Q: What does BEEF-vdW give for the (110) facet of MnCu2Ga [Fm-3m, no. 225] (4.1 Å film) (remark: doubtful: it includes the strain energy of another functional's geometry)?
A: The surface formation energy is 1.20 J m⁻².